Calculated properties

[r²SCAN+rVV10] O3PdSe (#11): nearest neighbours (Se–O) = 1.69 Å, nearest neighbours (Pd–O) = 2.01 Å